First-principles data

reaction Co(iPr-amd)2* + H* → Co(iPr-amd)* + HiPr-amd* on Co/Si-terminated CoSi2(110), HiPr-amd: N,N'-diisopropylacetamidine, iPr-amd: N,N'-diisopropylacetamidinate by r²SCAN+rVV10//rev-vdW-DF2 (remark: this method puts whole depositions too far uphill) -> energy change of the surface reaction, each species adsorbed on its own -3.11 eV
the reaction cyclo[CH2CH2CH2CH2CH2]* → cyclo[CH2CH2CH2CH2CH]* + H* on Si-terminated HfSi(210) (axes b < c < a) by optB88-vdW//rev-vdW-DF2 (remark: not checked against measurements) -> energy change of the surface reaction, each species adsorbed on its own 0.57 eV
amorphous InGaZnO4, reaction In-O + H2S → In-SH + H-O of one molecule with one In-O bond, at one 2.23 Å bond picked for a low transition state, with the attacked In bonded to 6 O, and the leaving O to 1 Ga, 2 Zn and 1 In at angles of 95°, 123° and 126° to the bond by r²SCAN+rVV10 (remark: this method missed its lab check on reaction energies; a learned potential made the glass; other bonds change too; the search is unsure in glasses with a metal; the molecule falls apart with no barrier) -> ΔEr with respect to the isolated gas molecule and the empty glass host (exothermic if < 0) -0.18 eV
a-SiO2 slab with a surface OH concentration of 4.1 per nm², reaction O-H* + O-Pd(acac)* → (O)2Pd* + Hacac (later ligand exchange; following O-H* + Pd(acac)2 → O-Pd(acac)* + Hacac; the grafted Pd is bonded to one O and one OH of the surface), A_cell = 1.45 nm² by rev-vdW-DF2//r²SCAN+rVV10 (remark: not checked against measurements; may be largely strain; one patch of a glass that a learned potential made; the initial surface has a lower form) -> reaction energy to the separated products 3.29 eV, ΔEr to the adsorbed state, before desorption 0.72 eV
organosilicate glass (SiCOH) with one methyl group to each Si (modelled as Si22C22O33H66), reaction Si-O + CH3OH → Si-OCH3 + H-O of one molecule with one Si-O bond, mean over 3 typical bonds by r²SCAN+rVV10 (remark: this method missed its lab check on reaction energies; the glass is a bond-switching model) -> ΔEr with respect to the isolated gas molecule and the empty glass host (exothermic if < 0) 0.13 eV
the reaction CC(O)CC(CF3)O* → CCCC(CF3)O* + O* on Al/Cu-terminated θ-CuAl2(101) by RPBE//rev-vdW-DF2 (remark: not checked against measurements; the surface itself rearranges) -> energy change of the surface reaction, each species adsorbed on its own -0.75 eV
CH2OH* → HCHO* + H* on Rh(100) by r²SCAN+rVV10//rev-vdW-DF2 (remark: not checked against measurements) -> energy change of the surface reaction, each species adsorbed on its own -0.64 eV
a-SiC:H with 42 at.% H (modeled as Si40C44H60), reaction Si-C + HCl → Si-Cl + H-C of one molecule with one Si-C bond, low-product bond of 1.89 Å, the attacked Si in 4-fold C coordination, the leaving C linked to 1 H and 3 Si at 84°, 113° and 116° to the bond by r²SCAN+rVV10 (remark: this method missed its lab check on reaction energies; the glass is a bond-switching model) -> ΔEr with respect to the isolated gas molecule and the empty glass host (exothermic if < 0) -1.66 eV
CHCHCH(a) → CHCHC(a) + H(a) on the Al-terminated (100) face of NiAl by r²SCAN+rVV10//rev-vdW-DF2 (remark: not checked against measurements) -> energy change of the surface reaction, each species adsorbed on its own 1.07 eV
F/Si0.5Ge0.5(100)-(2×1) at a coverage of one F on each dimer atom, etch step (*Si)GeF3 + *Ge-F → *Si + *Ge + GeF4(g) (GeF4 leaving, with a neighbour's F; once the site has reacted with 2 F2), at the Ge that starts bonded to F at 1.70, F at 1.76, F at 1.76, F at 2.27 and Si at 2.37 Å, whose 2.37 Å bond breaks, 1.22 nm² cell by rev-vdW-DF2//r²SCAN+rVV10 (remark: not checked against measurements; may include the relief of strain in an etched pit; one random arrangement of the alloy) -> reaction energy with the products still on the surface, before desorption 0.89 eV
hydroxylated anatase-phase TiO2 (001), terminal OH site density 4.7 per nm², reaction O-H* + O-Ti(C5H5)(NMe2)2* → (O)2Ti(C5H5)(NMe2)* + HNMe2 (later ligand exchange; following O-H* + TiCp(NMe2)3 → O-Ti(C5H5)(NMe2)2* + HNMe2; the grafted Ti is bonded to one O of the surface), in-plane supercell area 1.28 nm² by HSE06-D3(BJ)//r²SCAN+rVV10 (remark: not checked against measurements) -> reaction energy to the separated products 0.08 eV, best-site reaction energy, products separated -0.05 eV, reaction energy ΔE before by-product desorption, products adsorbed 0.21 eV, desorption energy E_des (gaseous product) -0.13 eV
reaction TaH(Cp)* → TaH* + (Cp)* on N-terminated ε-TaN(10-11) by optB88-vdW//rev-vdW-DF2 (remark: this method puts whole depositions too far uphill) -> energy change of the surface reaction, each species adsorbed on its own 1.13 eV
reaction C6H6* → cyclo[CCHCHCHCHCH]* + H* on Si/Ti-terminated Ti5Si3(0001) by RPBE//rev-vdW-DF2 (remark: not checked against measurements; the program warned about an electronic state) -> energy change of the surface reaction, each species adsorbed on its own -0.62 eV
ZrCpCl3* + AlCl3* → ZrCpCl2* + AlCl4* on Al-terminated D0_23-ZrAl3(110) by rev-vdW-DF2 (remark: this method puts whole depositions too far uphill) -> energy change of the surface reaction, each species adsorbed on its own -0.08 eV
Si(100)-(2×1):Cl with one Cl on each dimer atom, etch step (*Si)2SiCl2 + F(g) → (*Si)SiCl2F + *Si• (F• breaking the Si-Si back bond; once the site has reacted with 1 Cl2), 1.18 nm² slab cell by HSE06-D3(BJ)//r²SCAN+rVV10 (remark: not checked against measurements; includes the strain of a crowded layer; the path was followed in a higher electronic state) -> energy change from the separated reactants to the product -4.64 eV
a-GeSe2, reaction Se-Se + CH3OH → Se-OCH3 + H-Se of one molecule with one Se-Se bond, at one 2.36 Å bond picked for a low transition state, with the attacked Se bonded to 1 Ge and 1 Se, and the leaving Se to 1 Se and 1 Ge at an angle of 101° to the bond by r²SCAN+rVV10 (remark: this method missed its lab check on reaction energies; a learned potential made the glass) -> ΔEr with respect to the isolated gas molecule and the empty glass host (exothermic if < 0) 1.01 eV
dissociation of adsorbed SiH2Cl2 into adsorbed SiH2Cl and Cl on CH2CHCH2-precovered Ni/Si-terminated NiSi(111) (1.7 CH2CHCH2/nm²), slab cell with a surface area of 1.16 nm² by RPBE//rev-vdW-DF2 (remark: not checked against measurements) -> energy change of the surface reaction, each species adsorbed on its own -1.23 eV
NH3(a) → NH2(a) + H(a) on the Mo(321) surface with a preadsorbed chlorine density of 7.2 atoms/nm², slab cell with a surface area of 1.11 nm² by RPBE//rev-vdW-DF2 (remark: not checked against measurements) -> energy change of the surface reaction, each species adsorbed on its own -0.39 eV
CH2CHCH2* → CH2CCH2* + H* on Pt(111) by RPBE//rev-vdW-DF2 (remark: not checked against measurements) -> energy change of the surface reaction, each species adsorbed on its own 0.32 eV
β-Si3N4(0001) with 6.0 Cl and 6.0 NH per nm², etch step (*N)2(*NH)SiCl + H2O(g) → (*N)2SiCl(OH)···*NH2 (H2O adding across the Si-N back bond (to *NH)), 1.50 nm² cell by rev-vdW-DF2//r²SCAN+rVV10 (remark: not checked against measurements; other bonds change too; the product isn't quite the equation's) -> E_rxn (product minus isolated reactants) 0.04 eV
bare (110) surface of rutile GeO2, etch step *OH + *OH → *O + H2O(g) (H2O forming from OH and a neighbouring OH; once the site has reacted with 2 HCl), A_cell = 1.07 nm² by RPBE//r²SCAN+rVV10 (remark: not checked against measurements; other bonds change too; sensitive to the slab's thickness; the initial surface may have a lower form) -> reaction energy (to the separated products, at the best site found) 1.40 eV
conversion of RuCl4* + Al* to RuCl3* + AlCl* over RuAl(110) with a mixed Al–Ru termination by rev-vdW-DF2 (remark: this method puts whole depositions too far uphill) -> energy change of the surface reaction, each species adsorbed on its own -0.03 eV
ring-opening step cyclo[C(CH)CHCHCHCH]* → CHCHCHCHCCH* on Hf/N-terminated HfN(100) by RPBE//rev-vdW-DF2 (remark: not checked against measurements) -> energy change of the surface reaction, each species adsorbed on its own 0.76 eV
reaction Al(CH3)3* → Al(CH3)2* + CH3* on Al-terminated γ-TiAl(110) precovered with 4.4 N(CH3)2 per nm², slab cell with a surface area of 1.37 nm² by RPBE//rev-vdW-DF2 (remark: this method puts whole depositions too far uphill; an adsorbed state may be short-lived; it may split as it lands; the layer rearranges into a higher form than its reference, and a lower one may exist) -> energy change of the surface reaction, each species adsorbed on its own 1.22 eV